According to HSE06-D3(BJ)//r²SCAN+rVV10, the etch step (*N)2(*NH)SiF + HF(g) + NH3(g) → (*N)2SiF2···*NH2 + NH3(g) (HF adding across the Si-N back bond (to *NH), with NH3 as the proton's relay) on β-Si3N4(0001) with 6.0 NH2 and 6.0 NH per nm² (1.50 nm² cell) (remark: not checked against measurements) has an E$_{ads}$ of both molecules together before reaction (negative if bound) of -1.22 eV, a net reaction energy including product desorption, relative to the separated reactants of 0.22 eV, an energy of reaction from the isolated reactants to the adsorbed products, without desorption of -0.22 eV and a desorption energy of the volatile product of 0.45 eV.
At the PBEsol ΔSCF on r²SCAN+rVV10 geometries level, a C atom (in C12H14Y; bonded to 3 H and C; one of 2 alike) of the adsorbed product of the step O-H* + Y(MeCp)3 → O-Y(MeCp)2* + MeCpH on α-cristobalite SiO2(101) with 4.9 single silanols per nm² (coverage 0.61 per nm²) (remark: its lab check passed, but had no case like this; the product may have lower forms) shows a C 1s core-level binding energy (CLBE, from the surface's pre-adsorption vacuum level, aligned to one measured peak) of 289.98 eV.